Computed values

Task: estimate the HSE06 ΔSCF result for an O atom (bonded to 1 H at 1.03 Å, 1 Si at 1.63 Å and 1 Hf at 2.17 Å; bonded to the added H; 0.8 Å into the amorphous SiO2 from the interface) at interstitial H (charge +1; 0.6 Å into the amorphous SiO2 from the interface) in a stack of monoclinic HfO2(001) on amorphous SiO2 (remark: atoms' shifts narrowly missed their lab check; one small model of the interface; includes this model's interface dipole).
Answer: EB(O 1s) − mean EB(O 1s, interior of defect-free monoclinic HfO2) 2.57 eV

Q: What does PBEsol on HSE06 geometries give for interstitial C (charge -1; spin moment 1 μB; 1.1 Å into the amorphous SiO2 from the interface; nearest its centre are C at 0.0 Å, O at 1.2 Å and C at 1.5 Å) in a stack of SiO2 film on (1-100)-oriented 4H-SiC (remark: atoms' shifts narrowly missed their lab check; one small model of the interface; includes a wider rearrangement of the stack; atoms move off their sites)?
A: The initial-state O 1s XPS shift produced by the defect at a single atomic site 1.2 Å from its center is -0.05 eV, the initial-state C 1s XPS shift produced by the defect at a single atomic site 1.5 Å from its center is -1.18 eV, the initial-state O 1s XPS shift produced by the defect at a single atomic site 2.7 Å from its center is -0.15 eV, the initial-state contribution to the defect-induced Si 2p binding-energy shift ΔEB, averaged over 2 atoms 2.7 Å from the defect center (algebraically lower of 2 distinct shifts at that distance) is -0.29 eV, the initial-state Si 2p BE shift due to the defect for the atom with the higher of 2 distinct values 2.7 Å from its center is -0.12 eV and the initial-state O 1s XPS shift produced by the defect at a single atomic site 2.8 Å from its center is -0.28 eV.